First-principles data

## non-crystalline In–Ga–Zn oxide with [In]:[Ga]:[Zn] = 10:1:1, In atom (bonded to 5 O at 2.07 to 2.17 Å) (the lower in coupling of 2 such), quenched, defect-free, sample ID 2
LAK on r2SCAN geometries results
remark: such values missed their lab check, which had only other elements; a learned potential made the glass
¹¹⁵In NQCC (C_Q): 189 MHz

## amorphous oxide of Ga and Zn in the atomic ratio 1:1, O atom (bonded to 1 Ga and 2 Zn; 2.99 Å from the defect) (the higher in shift of 2 such) at an O vacancy holding one H (charge -1; as H on metal; the missing O was bonded to 2 Ga and 2 Zn; nearest metals Zn at 1.9 Å, Ga at 2.1 Å, Ga at 2.1 Å, Zn at 2.2 Å and Zn at 3.2 Å)
r2SCAN results
remark: not checked against measurements; a learned potential made the glass; metals trap two of the electrons, and in HSE06 such forms are almost never as stable as charge +1; without the cell's charged background, about 0.2 eV higher per unit of positive charge; with the core hole its sign may differ
initial-state chemical shift of the O 1s binding energy from its mean in the defect-free film: -0.18 eV
initial-state O 1s core-level binding energy shift relative to the same atom in the defect-free structure: 0.04 eV

## bilayer of α-In2Se3-type In2S3 (fourfold side up) on α-In2Se3-type In2S3 (fourfold side down) midway between AbBcA BaCcB and AbBcA CbAaC stacking, anions in capital letters, lowest plane first, gate-doped equally from both sides, carrier distribution at 300 K, atoms not allowed to move
r2SCAN+rVV10 results
remark: not checked against measurements
electronic free energy relative to AbBcA BaCcB stacking with 3×10¹³ holes per cm²: 21.29 meV per unit cell
electronic free energy relative to AbBcA BaCcB stacking with 1×10¹³ holes per cm²: 21.49 meV per unit cell
electronic free energy relative to AbBcA BaCcB stacking with 0.3×10¹³ holes per cm²: 21.49 meV per unit cell
electronic free energy relative to AbBcA BaCcB stacking with no carriers: 21.48 meV per unit cell
electronic free energy relative to AbBcA BaCcB stacking with 0.3×10¹³ electrons per cm²: 21.49 meV per unit cell
electronic free energy relative to AbBcA BaCcB stacking with 1×10¹³ electrons per cm²: 21.48 meV per unit cell

## gas-phase dissociation SiMe(OH)3⁺ → SiMe(OH)2⁺ + OH
ωB97M-V//ωB97X-D3(BJ) results
remark: not checked against measurements
dissociation energy D_0: 2.10 eV

## surface reaction CH2OH_ads → HCHO_ads + H_ads on TiN(100), N/Ti termination
r2SCAN+rVV10//rev-vdW-DF2 results
remark: not checked against measurements
ΔE of reaction with adsorbates at infinite separation: -0.08 eV

## MoCl5 on Mo(110)
optB88-vdW//rev-vdW-DF2 results
remark: the same calculation in rev-vdW-DF2 missed its lab check on binding energies; some starts fell apart, so it may be short-lived
ΔG_ads (harmonic approximation, 200 °C, 10 Pa): -4.74 eV
ΔG_ads (harmonic approximation, 300 °C, 10 Pa): -4.45 eV
ΔG_ads (harmonic approximation, 400 °C, 10 Pa): -4.17 eV

## the reaction SiBr3CH3* → SiBr2CH3* + Br* on Si-terminated tetragonal MoSi2(112)
harmonic transition-state theory on RPBE//rev-vdW-DF2 results
log10(k_rev/s⁻¹) at 300 °C, per site at unit coverages: -6.4
log10 of the reaction probability per incident gas molecule at 300 °C: -14.0

## ordered Hf0.5Zr0.5O2 (Pc), carbon-vacancy pair (C_O–v_O), polar orthorhombic phase, Hf and Zr in alternate (001) planes, charge +3, spin 1/2, on the O site with 1 Hf and 2 Zr at a mean 2.11 Å and the O site with 2 Hf and 1 Zr at a mean 2.11 Å, about C1 symmetry, nucleus: O with 2 Hf at 2.13 to 2.28 Å and 2 Zr at 2.16 to 2.22 Å, 2.69 Å from the atom with the most spin
HSE06 results
p-projected spin magnetization within the atom's PAW sphere: 0.025 electrons